{"compound": "TaW3S2Se6", "space_group": "Pmm2", "system": "Cl substituting for Se (site 1 of 3), 1 in 12", "method": "r²SCAN+rVV10", "a [Å]": 3.295, "cell parameter along the b axis [Å]": 12.62, "lattice parameter c [Å]": 5.711, "mean distance between the dopant and its 3 nearest neighbours [Å]": 2.477, "relative variation of the volume per atom [%]": -2.612}
{"compound": "Cr3CoTe8", "space_group": "C2/m, No. 12", "system": "2D form, 2-layer slab", "method": "HSE12s", "magnetic moment [μB/atom]": 0.69}